Calculated properties

L10 TiGa in P4/mmm by DFT-PBEsol (remark: without LO-TO splitting) => highest optical phonon frequency at Γ 272 cm^-1
Sc1 Sn1 Y1 in #139 by DFT-PBE (remark: without LO-TO splitting) => highest optical phonon frequency at Γ 221 cm^-1